crystal, case, theory, remark, nuclear quadrupole coupling constant C_Q of ¹⁷O [MHz]
amorphous InGaZnO4 (cooled at 3 K/ps), "O atom (bonded to 2 In and 1 Zn; 3.35 Å from the defect) at an O vacancy (charge +2; the missing O was bonded to 1 In, 1 Ga and 2 Zn; nearest metals Zn at 2.2 Å, In at 2.5 Å, Ga at 2.7 Å, Zn at 3.0 Å and In at 3.5 Å)", HSE06 on r²SCAN geometries, such values missed their lab check; a learned potential made the glass; includes a lasting rearrangement of the glass, 6.53